Calculated properties

Q: What does DFT-PBEsol give for Ta<sub>2</sub>SiC (P6<sub>3</sub>/mmc)?
A: The density is 12.34 g/cm³, the mean distance to the nearest neighbour is 2.301 Å, the lattice constant a is 3.186 Å, the lattice constant c is 12.31 Å and the mean distance from the Si site to its 12 nearest neighbours is 2.912 Å.

Task: estimate the DFT-r2SCAN result for Nb3Ru (P4/mmm).
Answer: bulk modulus 215 GPa

Q: What does DFT-PBEsol give for RbH<sub>2</sub>SeI (Pmma)?
A: The mean electron effective mass is 0.35 m_e.

Task: estimate the rVV10 result for Zr<sub>3</sub>S<sub>3</sub>Se<sub>2</sub>Te (P3m1) (remark: without LO-TO splitting).
Answer: highest zone-center phonon frequency 313 cm-1

Q: What does DFT-r2SCAN give for Ir2RhCu (I-4m2) (on the lattice of Ir2RhPt)?
A: The phonon-limited resistivity at 300 K is 16.5 μΩ cm.

Task: estimate the DFT-PBEsol result for ordered Al<sub>2</sub>Sb<sub>0.5</sub>As<sub>0.5</sub>Bi (I-4).
Answer: lowest optical phonon at the zone centre (negative if imaginary) 49.07 cm⁻¹

Q: What does DFT-PBEsol give for SrCa3Pb2Sn2O12 (P1)?
A: The formation energy is -2.07 eV/atom.

Q: What does Hartree-Fock give for ordered Cd<sub>0.25</sub>Zn<sub>0.75</sub>O (R3m)?
A: The elastic constant C33 is 262.1 GPa, the elastic constant C44 is 34.54 GPa, the Poisson's ratio (Hill average) is 0.350, the longitudinal speed of sound in a polycrystal is 5.761 km/s, the transverse speed of sound in a polycrystal is 2.766 km/s and the elastic Debye temperature is 391.5 K.